Calculated properties

| compound | case | method | remark | core-level Hf 4f binding-energy shift (relative to the same atom without the defect) [eV] |
|---|---|---|---|---|
| m-phase HfO2(001) on an amorphous SiO2 layer | Hf atom (bonded to 6 O at 1.95 to 2.33 Å; 2.2 Å from the defect's centre; 1.1 Å into the monoclinic HfO2 from the interface) at an O vacancy (charge +1; spin moment 1 μB; 0.8 Å into the monoclinic HfO2 from the interface) in a stack | r2SCAN ΔSCF on HSE06 geometries | atoms' shifts narrowly missed their lab check; one small model of the interface; the mean of any spin-split line; includes a move of the unpaired electrons, which photoemission may not show; the frozen core made Hf's shifts 21% too large in test molecules | 0.16 |